Task: estimate the BEEF-vdW on rescaled rev-vdW-DF2 geometries result for Mg in place of one Ru atom in the top plane of the stepped Ru(10-15) surface (remark: the same calculation in rev-vdW-DF2 missed its lab check on pure metals).
Answer: formation energy of substitutional Mg on the Ru site (referenced to the elemental solids) -1.29 eV and energy of segregation from the corresponding site 3.9 Å deep to this site (negative if favorable) -1.70 eV